We ran r2SCAN + spin-orbit coupling on holes in TlBF4 (Pnma) and found that its Seebeck coefficient at 600 K and a carrier concentration of 1e+18 cm⁻³ is 806 μV K⁻¹, its Seebeck coefficient at 600 K and a carrier concentration of 1e+19 cm⁻³ is 608 μV K⁻¹, its Seebeck coefficient at 600 K and a carrier concentration of 1e+20 cm⁻³ is 411 μV K⁻¹ and its Seebeck coefficient at 600 K and a carrier concentration of 1e+21 cm⁻³ is 222 μV K⁻¹.
We ran HSE06 + spin-orbit coupling on holes in Bi2O2Se (C2/c) and found that its Seebeck coefficient at 600 K and a carrier concentration of 1e+18 cm⁻³ is 752 μV K⁻¹, its Seebeck coefficient at 600 K and a carrier concentration of 1e+19 cm⁻³ is 554 μV K⁻¹, its Seebeck coefficient at 600 K and a carrier concentration of 1e+20 cm⁻³ is 358 μV K⁻¹ and its Seebeck coefficient at 600 K and a carrier concentration of 1e+21 cm⁻³ is 174 μV K⁻¹.
When holes in In3AsP2 (Cc) is calculated with r2SCAN + spin-orbit coupling (remark: The undoped crystal's own electrons and holes change the coefficient by 10 μV/K or more up to 10¹⁸ per cm³ at 900 K, and the second set's often at heavier doping and lower temperature too. Those values hang on the gap, and on giving electrons and holes the same relaxation time. r2SCAN usually makes a gap too narrow. HSE06 gives these bands a gap of 1.02 eV), the Seebeck coefficient at 600 K and a carrier concentration of 1e+18 cm⁻³ is 599 μV K⁻¹, the Seebeck coefficient at 600 K and a carrier concentration of 1e+19 cm⁻³ is 403 μV K⁻¹, the Seebeck coefficient at 600 K and a carrier concentration of 1e+20 cm⁻³ is 221 μV K⁻¹ and the Seebeck coefficient at 600 K and a carrier concentration of 1e+21 cm⁻³ is 84 μV K⁻¹.
When free carriers (electrons) in magnesium molybdate (MgMoO4) (Cmcm) is calculated with HSE06 + spin-orbit coupling (remark: The electrons are so heavy that they may hop rather than move in bands, which the calculation assumes), the Seebeck coefficient at 600 K and a carrier concentration of 1e+18 cm⁻³ is -870 μV K⁻¹, the Seebeck coefficient at 600 K and a carrier concentration of 1e+19 cm⁻³ is -671 μV K⁻¹, the Seebeck coefficient at 600 K and a carrier concentration of 1e+20 cm⁻³ is -473 μV K⁻¹ and the Seebeck coefficient at 600 K and a carrier concentration of 1e+21 cm⁻³ is -273 μV K⁻¹.
When electrons in Ta3SBr7 (Cm) is calculated with r2SCAN + spin-orbit coupling (remark: The undoped crystal's own electrons and holes change the coefficient by 10 μV/K or more up to 10¹⁹ per cm³ at 900 K, and the second set's often at heavier doping and lower temperature too. Those values hang on the gap, and on giving electrons and holes the same relaxation time. r2SCAN usually makes a gap too narrow. HSE06 gives these bands a gap of 1.58 eV), the Seebeck coefficient at 600 K and a carrier concentration of 1e+18 cm⁻³ is -735 μV K⁻¹, the Seebeck coefficient at 600 K and a carrier concentration of 1e+19 cm⁻³ is -542 μV K⁻¹, the Seebeck coefficient at 600 K and a carrier concentration of 1e+20 cm⁻³ is -344 μV K⁻¹ and the Seebeck coefficient at 600 K and a carrier concentration of 1e+21 cm⁻³ is -146 μV K⁻¹.
When holes in Ag2PdF6 (P4_2/mnm) is calculated with r2SCAN + spin-orbit coupling (remark: The undoped crystal's own electrons and holes change the coefficient by 10 μV/K or more up to 10¹⁸ per cm³ at 600 K and up to 10²⁰ at 900 K, and the second set's often at heavier doping and lower temperature too. Those values, of which some even have their sign reversed, hang on the gap, and on giving electrons and holes the same relaxation time. r2SCAN usually makes a gap too narrow. HSE06 gives these bands a gap of 1.92 eV; The holes are so heavy that they may hop rather than move in bands, which the calculation assumes), the Seebeck coefficient at 600 K and a carrier concentration of 1e+18 cm⁻³ is 735 μV K⁻¹, the Seebeck coefficient at 600 K and a carrier concentration of 1e+19 cm⁻³ is 655 μV K⁻¹, the Seebeck coefficient at 600 K and a carrier concentration of 1e+20 cm⁻³ is 458 μV K⁻¹ and the Seebeck coefficient at 600 K and a carrier concentration of 1e+21 cm⁻³ is 261 μV K⁻¹.
We ran r2SCAN + spin-orbit coupling on holes in rubidium dichromate (Rb2Cr2O7) (C2/c) (remark: The holes are so heavy that they may hop rather than move in bands, which the calculation assumes) and found that its Seebeck coefficient at 600 K and a carrier concentration of 1e+18 cm⁻³ is 849 μV K⁻¹, its Seebeck coefficient at 600 K and a carrier concentration of 1e+19 cm⁻³ is 651 μV K⁻¹, its Seebeck coefficient at 600 K and a carrier concentration of 1e+20 cm⁻³ is 452 μV K⁻¹ and its Seebeck coefficient at 600 K and a carrier concentration of 1e+21 cm⁻³ is 253 μV K⁻¹.
When holes in TbH2Br (R-3m) is calculated with HSE, the Seebeck coefficient at 600 K and a carrier concentration of 1e+18 cm⁻³ is 481 μV K⁻¹, the Seebeck coefficient at 600 K and a carrier concentration of 1e+19 cm⁻³ is 283 μV K⁻¹ and the Seebeck coefficient at 600 K and a carrier concentration of 1e+20 cm⁻³ is 95 μV K⁻¹.
We ran r2SCAN + spin-orbit coupling on free carriers (electrons) in BaZn2Sb2 (Pnma) (remark: The undoped crystal's own electrons and holes change the coefficient by 10 μV/K or more up to 10¹⁹ per cm³ at 300 K, up to 10²⁰ at 600 K and up to 10²⁰ at 900 K, and the second set's often at heavier doping and lower temperature too. Those values hang on the overlap, and on giving electrons and holes the same relaxation time. r2SCAN can close a real gap. HSE06 gives these bands a gap of 0.05 eV) and found that its Seebeck coefficient at 600 K and a carrier concentration of 1e+18 cm⁻³ is -58 μV K⁻¹, its Seebeck coefficient at 600 K and a carrier concentration of 1e+19 cm⁻³ is -73 μV K⁻¹, its Seebeck coefficient at 600 K and a carrier concentration of 1e+20 cm⁻³ is -112 μV K⁻¹ and its Seebeck coefficient at 600 K and a carrier concentration of 1e+21 cm⁻³ is -40 μV K⁻¹.
We ran HSE06 + spin-orbit coupling on holes in silver hexafluorotitanate (Ag2TiF6) (P-31m) (remark: The holes are so heavy that they may hop rather than move in bands, which the calculation assumes) and found that its Seebeck coefficient at 600 K and a carrier concentration of 1e+18 cm⁻³ is 898 μV K⁻¹, its Seebeck coefficient at 600 K and a carrier concentration of 1e+19 cm⁻³ is 700 μV K⁻¹, its Seebeck coefficient at 600 K and a carrier concentration of 1e+20 cm⁻³ is 502 μV K⁻¹ and its Seebeck coefficient at 600 K and a carrier concentration of 1e+21 cm⁻³ is 302 μV K⁻¹.
When free carriers (electrons) in BiScS3 (R3c) is calculated with r2SCAN + spin-orbit coupling (remark: The undoped crystal's own electrons and holes change the coefficient by 10 μV/K or more up to 10¹⁸ per cm³ at 900 K, and the second set's often at heavier doping and lower temperature too. Those values hang on the gap, and on giving electrons and holes the same relaxation time. r2SCAN usually makes a gap too narrow. HSE06 gives these bands a gap of 1.61 eV), the Seebeck coefficient at 600 K and a carrier concentration of 1e+18 cm⁻³ is -619 μV K⁻¹, the Seebeck coefficient at 600 K and a carrier concentration of 1e+19 cm⁻³ is -421 μV K⁻¹, the Seebeck coefficient at 600 K and a carrier concentration of 1e+20 cm⁻³ is -230 μV K⁻¹ and the Seebeck coefficient at 600 K and a carrier concentration of 1e+21 cm⁻³ is -79 μV K⁻¹.
We ran r2SCAN + spin-orbit coupling on electrons in Ti3GeO8 (C222) and found that its Seebeck coefficient at 600 K and a carrier concentration of 1e+18 cm⁻³ is -658 μV K⁻¹, its Seebeck coefficient at 600 K and a carrier concentration of 1e+19 cm⁻³ is -460 μV K⁻¹, its Seebeck coefficient at 600 K and a carrier concentration of 1e+20 cm⁻³ is -264 μV K⁻¹ and its Seebeck coefficient at 600 K and a carrier concentration of 1e+21 cm⁻³ is -85 μV K⁻¹.
When holes in B3 aluminum antimonide is calculated with HSE06 + spin-orbit coupling, the Seebeck coefficient at 600 K and a carrier concentration of 1e+18 cm⁻³ is 530 μV K⁻¹, the Seebeck coefficient at 600 K and a carrier concentration of 1e+19 cm⁻³ is 334 μV K⁻¹, the Seebeck coefficient at 600 K and a carrier concentration of 1e+20 cm⁻³ is 158 μV K⁻¹ and the Seebeck coefficient at 600 K and a carrier concentration of 1e+21 cm⁻³ is 59 μV K⁻¹.
We ran r2SCAN + spin-orbit coupling on holes in SbAsTeSe2 (R3m) (remark: The undoped crystal's own electrons and holes change the coefficient by 10 μV/K or more up to 10¹⁹ per cm³ at 600 K and up to 10²⁰ at 900 K, and the second set's often at heavier doping and lower temperature too. Those values hang on the gap, and on giving electrons and holes the same relaxation time. r2SCAN usually makes a gap too narrow. HSE06 gives these bands a gap of 0.32 eV) and found that its Seebeck coefficient at 600 K and a carrier concentration of 1e+18 cm⁻³ is 75 μV K⁻¹, its Seebeck coefficient at 600 K and a carrier concentration of 1e+19 cm⁻³ is 344 μV K⁻¹, its Seebeck coefficient at 600 K and a carrier concentration of 1e+20 cm⁻³ is 228 μV K⁻¹ and its Seebeck coefficient at 600 K and a carrier concentration of 1e+21 cm⁻³ is 80 μV K⁻¹.
When holes in AlGeTe (R-3m) is calculated with r2SCAN + spin-orbit coupling (remark: The undoped crystal's own electrons and holes change the coefficient by 10 μV/K or more up to 10¹⁸ per cm³ at 900 K, and the second set's often at heavier doping and lower temperature too. Those values hang on the gap, and on giving electrons and holes the same relaxation time. r2SCAN usually makes a gap too narrow. HSE06 gives these bands a gap of 1.20 eV), the Seebeck coefficient at 600 K and a carrier concentration of 1e+18 cm⁻³ is 483 μV K⁻¹, the Seebeck coefficient at 600 K and a carrier concentration of 1e+19 cm⁻³ is 289 μV K⁻¹ and the Seebeck coefficient at 600 K and a carrier concentration of 1e+20 cm⁻³ is 122 μV K⁻¹.
We ran HSE06 + spin-orbit coupling on free carriers (electrons) in strontium metaphosphate (SrP2O6) (P2_1/c) and found that its Seebeck coefficient at 600 K and a carrier concentration of 1e+18 cm⁻³ is -496 μV K⁻¹, its Seebeck coefficient at 600 K and a carrier concentration of 1e+19 cm⁻³ is -300 μV K⁻¹ and its Seebeck coefficient at 600 K and a carrier concentration of 1e+20 cm⁻³ is -128 μV K⁻¹.
When free carriers (electrons) in BiCuW2O8 (P-1) is calculated with r2SCAN + spin-orbit coupling (remark: The undoped crystal's own electrons and holes change the coefficient by 10 μV/K or more up to 10¹⁹ per cm³ at 900 K, and the second set's often at heavier doping and lower temperature too. Those values hang on the gap, and on giving electrons and holes the same relaxation time. r2SCAN usually makes a gap too narrow. HSE06 gives these bands a gap of 1.81 eV), the Seebeck coefficient at 600 K and a carrier concentration of 1e+18 cm⁻³ is -690 μV K⁻¹, the Seebeck coefficient at 600 K and a carrier concentration of 1e+19 cm⁻³ is -494 μV K⁻¹, the Seebeck coefficient at 600 K and a carrier concentration of 1e+20 cm⁻³ is -298 μV K⁻¹ and the Seebeck coefficient at 600 K and a carrier concentration of 1e+21 cm⁻³ is -117 μV K⁻¹.
When holes in InVO2(SeO3)2 (Pm) is calculated with r2SCAN + spin-orbit coupling, the Seebeck coefficient at 600 K and a carrier concentration of 1e+18 cm⁻³ is 706 μV K⁻¹, the Seebeck coefficient at 600 K and a carrier concentration of 1e+19 cm⁻³ is 508 μV K⁻¹, the Seebeck coefficient at 600 K and a carrier concentration of 1e+20 cm⁻³ is 311 μV K⁻¹ and the Seebeck coefficient at 600 K and a carrier concentration of 1e+21 cm⁻³ is 132 μV K⁻¹.
When holes in Bi3AsS3 (P21/m) is calculated with r2SCAN + spin-orbit coupling (remark: The undoped crystal's own electrons and holes change the coefficient by 10 μV/K or more up to 10¹⁹ per cm³ at 300 K, up to 10²⁰ at 600 K and up to 10²⁰ at 900 K, and the second set's often at heavier doping and lower temperature too. Those values hang on the gap, and on giving electrons and holes the same relaxation time. r2SCAN usually makes a gap too narrow. HSE06 gives these bands a gap of 0.05 eV), the Seebeck coefficient at 600 K and a carrier concentration of 1e+18 cm⁻³ is 42 μV K⁻¹, the Seebeck coefficient at 600 K and a carrier concentration of 1e+19 cm⁻³ is 97 μV K⁻¹, the Seebeck coefficient at 600 K and a carrier concentration of 1e+20 cm⁻³ is 159 μV K⁻¹ and the Seebeck coefficient at 600 K and a carrier concentration of 1e+21 cm⁻³ is 69 μV K⁻¹.
We ran r2SCAN + spin-orbit coupling on holes in Hf2ZrNi4Sb4 (I-42m) (remark: The undoped crystal's own electrons and holes change the coefficient by 10 μV/K or more up to 10¹⁸ per cm³ at 600 K and up to 10¹⁹ at 900 K, and the second set's often at heavier doping and lower temperature too. Those values, of which some even have their sign reversed, hang on the gap, and on giving electrons and holes the same relaxation time. HSE06 gives these bands a gap of 0.87 eV) and found that its Seebeck coefficient at 600 K and a carrier concentration of 1e+18 cm⁻³ is 689 μV K⁻¹, its Seebeck coefficient at 600 K and a carrier concentration of 1e+19 cm⁻³ is 524 μV K⁻¹, its Seebeck coefficient at 600 K and a carrier concentration of 1e+20 cm⁻³ is 328 μV K⁻¹ and its Seebeck coefficient at 600 K and a carrier concentration of 1e+21 cm⁻³ is 144 μV K⁻¹.
When holes in InO (I4/mmm) is calculated with r2SCAN + spin-orbit coupling, the Seebeck coefficient at 600 K and a carrier concentration of 1e+18 cm⁻³ is 608 μV K⁻¹, the Seebeck coefficient at 600 K and a carrier concentration of 1e+19 cm⁻³ is 410 μV K⁻¹, the Seebeck coefficient at 600 K and a carrier concentration of 1e+20 cm⁻³ is 218 μV K⁻¹ and the Seebeck coefficient at 600 K and a carrier concentration of 1e+21 cm⁻³ is 67 μV K⁻¹.
When holes in SrZrN2 (R-3m) is calculated with HSE06 + spin-orbit coupling, the Seebeck coefficient at 600 K and a carrier concentration of 1e+18 cm⁻³ is 575 μV K⁻¹, the Seebeck coefficient at 600 K and a carrier concentration of 1e+19 cm⁻³ is 379 μV K⁻¹, the Seebeck coefficient at 600 K and a carrier concentration of 1e+20 cm⁻³ is 197 μV K⁻¹ and the Seebeck coefficient at 600 K and a carrier concentration of 1e+21 cm⁻³ is 95 μV K⁻¹.
We ran HSE06 + spin-orbit coupling on holes in K2HgO2 (I4/mmm) and found that its Seebeck coefficient at 600 K and a carrier concentration of 1e+18 cm⁻³ is 788 μV K⁻¹, its Seebeck coefficient at 600 K and a carrier concentration of 1e+19 cm⁻³ is 590 μV K⁻¹, its Seebeck coefficient at 600 K and a carrier concentration of 1e+20 cm⁻³ is 393 μV K⁻¹ and its Seebeck coefficient at 600 K and a carrier concentration of 1e+21 cm⁻³ is 206 μV K⁻¹.
We ran HSE on free carriers (electrons) in Cs2NaTbCl6 (Fm-3m) and found that its Seebeck coefficient at 600 K and a carrier concentration of 1e+18 cm⁻³ is -741 μV K⁻¹, its Seebeck coefficient at 600 K and a carrier concentration of 1e+19 cm⁻³ is -543 μV K⁻¹, its Seebeck coefficient at 600 K and a carrier concentration of 1e+20 cm⁻³ is -346 μV K⁻¹ and its Seebeck coefficient at 600 K and a carrier concentration of 1e+21 cm⁻³ is -162 μV K⁻¹.